Within PBEsol+SOC, NiAs-type MoN [P63/mmc] (at 10 GPa) is found to have a density of electronic states g(E) within roughly 0.2 eV on either side of the Fermi level of 0.469 states/eV per atom and a Fermi velocity averaged over the Fermi surface of 6.916 10⁵ m/s.
Within DFT-LDA, InN [F4̄3m] (ε_biax = -3% in the (001) plane) is found to have a theoretical band-gap energy of 0.00 eV. When unstrained InN (zincblende, F-43m) is measured, the band gap is 0.61 eV (direct).
Within DFT (PBE), Mg₂O₃Zn [P3̄m1] (+1% [0001] uniaxial strain) is found to have a harmonic average of the effective mass of holes over crystal directions of 1.080 m0, a strain energy Es of 0.796 meV per atom and a uniaxial stress (+ tensile, − compressive) of 2.841 GPa.
HgAl5 [P-6m2] was studied in DFT (r2SCAN), where its average volume per atom equals 17.6 Å³ per atom.